DFT results

| compound | space group | system | method | volume [Å³ per atom] |
|---|---|---|---|---|
| IrWO4 | Cmmm, #65 | at 5 GPa | PBEsol | 11 |
| In2PAs | P-4m2, #115 | -2% uniaxial strain along [001] | GFN1-xTB (tight binding) | 27 |
| TaSbS5 | I4mm, #107 | - | PBEsol | 33 |
| SnAl2HfO6 | P4/mmm, #123 | at 2 GPa | PET-OMAD-S (machine-learned potential) | 10 |
| NaZnP | P4/nmm, #129 | -3% uniaxial strain along [001] | PBEsol | 18 |
| W4S3Se5 | Cm, #8 | +1.5% uniaxial strain along [010] | PET-OMat-S+D3(BJ) (machine-learned potential) | 19 |
| Sc5Al2P7 | C2/m, #12 | +1% biaxial strain in the (010) plane | r2SCAN | 18 |
| MoWSSe3 | P3m1, #156 | -1.5% uniaxial strain along [0001] | rev-vdW-DF2 | 20 |